crystal; symmetry; case; method; remark; result
wurtzite AlN; P63mc; S on N's site next to a vacancy of Al, in its lowest form at each charge; HSE; not checked against measurements; "Ω_rel for q = -2 with EF at the valence-band maximum 11.9 Å3; ΔV_rel (q = -2, EF = EC) -2.1 Å3; dE_f/dε_∥ ((001) biaxial strain, tension positive, charge state -2, EF = E_VBM) -481 meV/%; strain derivative of the defect formation energy for uniaxial stress along [100] (tensile strain positive), charge state -2, EF at the VBM, minimum over defect orientations -185 meV/%; max. dE_f/dε over orientations (uniaxial stress ∥ [100], tensile ε > 0, q = -2, EF = E_VBM) -164 meV/%"
zinc-blende GaP; -; antimony interstitial, in the lowest form on its migration path; GGA-PBEsol; "a rival form or path lies close; not checked against measurements"; "Ω_rel for q = +1 with EF at the valence-band maximum 35.2 Å3; ΔV_rel (q = +1, EF = EC) 31.8 Å3"